Computed values

PBE run on BaNCTeCl (P2_1/m, #11), -2.4% biaxial strain in the (100) plane finished: largest C–ligand distance in the first coordination shell = 1.183 Å, strain component in the direction normal to (100) = 1.875 %
r2SCAN run on ZnCdW2O8 (P2, #3), -0.8% uniaxial strain along [100] finished: largest W–ligand distance in the first coordination shell = 2.102 Å, mean lateral strain ε_lat = 0.280 %